Simulation summary

When the splitting of adsorbed Ta(NH2)I4 into adsorbed Ta(NH)I4 and one hydrogen adatom on the nitrogen-terminated (10-11) plane of epsilon-phase TaN is calculated with rev-vdW-DF2 (remark: this method puts whole depositions too far uphill), the reaction energy (each species adsorbed separately) is -1.00 eV.

When an N atom (in C2H5N; bonded to 2 C, and to 2 Mo of the surface) of the adsorbed product of the step NMe2* → MeN=CH2* + H* (earlier: NMe2 is adsorbed alone) on Mo(110) (clean surface) (at a coverage of 0.89/nm²) is calculated with r2SCAN ΔSCF on r2SCAN+rVV10 geometries (remark: not checked against measurements; the product may have lower forms), the core-level N 1s binding-energy shift (relative to N bonded to H and 2 C in gaseous HNMe2, after adding the adsorbate-free surface's work function) is -1.85 eV, the initial-state part of the N 1s shift (relative to N bonded to H and 2 C in gaseous HNMe2, after adding the adsorbate-free surface's work function) is 2.08 eV and the final-state (screening) part of the N 1s shift (relative to N bonded to H and 2 C in gaseous HNMe2, after adding the adsorbate-free surface's work function) is -3.93 eV.

We ran r2SCAN with semicore states on an In atom (bonded to 5 O at 2.11 to 2.29 Å) in a-InGaZnO (In:Ga:Zn = 3:1:2) (quenched structure 3, no defects) (remark: such values missed their lab check, which had only other elements; a learned potential made the glass) and found that its quadrupole coupling C_Q of ¹¹⁵In is 173 MHz.

We ran rev-vdW-DF2 on surface-bound CH2CCH2 on silicon-terminated NiSi2(111) and found that its shortest bond from adsorbate C to surface Si is 1.92 Å, its shortest bond from adsorbate C to surface Ni is 2.10 Å, its C-H bond length within the adsorbate is 1.10 Å and its C-C bond length within the adsorbate is 1.51 Å.

We ran LAK on r2SCAN geometries on 4H-SiC (space group P6₃mc) in which Sb replaces 2.78% of the C atoms (1.3×10²¹ cm⁻³) (uncharged dopants in a regular array, each on a hexagonal site next to 4 silicon atoms, r2SCAN lattice as before doping, 3m symmetry at the dopant, SOC ignored) (remark: not checked against measurements; another form is close in energy, and other methods may prefer it; the mass is rough, as the band is strongly mixed) and found that its band velocity relative to the undoped band's (corrected for the array's band folding, at the Fermi surface) is 0.96.

We ran CCSD(T)//ωB97X-D3(BJ) on the removal of one fluorine atom from an isolated SiH2FCl molecule to leave SiH2Cl (remark: not checked against measurements) and found that its bond dissociation energy at 0 K is 6.63 eV.

We ran PBEsol on r2SCAN+rVV10 geometries on a free-standing (0001) film of 4 cation layers cut from hexagonal (P-3m1) La2O3 (indexed on a 3.9 × 3.9 × 6.1 Å cell, 2×2 cell, with 5 H2O taken up on each face per 53 Å² cell) (remark: the same calculation in r2SCAN+rVV10 missed its lab check; the film left that phase as it relaxed, and what it became depends on the search; the phase may yet survive in DFT) and found that its energy change from the bare film (per H2O taken up, negative if favorable) is -1.192 eV.

We ran PBEsol on V_O defect in a stack of a-HfO2 sandwiched between Pt(111) electrodes (within the amorphous HfO2 layer, d = 3.5 Å from the electrode's outermost plane, interface 1, 3 Hf neighbours, 9.9×10¹³ cm^-2) (remark: one site in one model; includes another atom's leaving its site; only its sign was checked against measurements) and found that its shift of the electron barrier (positive if the effective work function rises) is -0.38 eV.